DFT results

When the 10 O atoms (those within 4 Å of the defect) at an O vacancy (charge +2; the missing O was bonded to 1 In, 1 Ga and 2 Zn; nearest metals Zn at 2.1 Å, In at 2.2 Å, Zn at 2.3 Å, Ga at 2.6 Å and Ga at 3.6 Å) in amorphous InGaZnO4 quenched at 3 K/ps is calculated with DFT (r2SCAN) (remark: not checked against measurements; a learned potential made the glass; includes a lasting rearrangement of the glass; without the cell's charged background, about 0.2 eV higher per unit of positive charge), the mean initial-state ΔEB(O 1s) relative to the same atoms with no defect is 0.05 eV.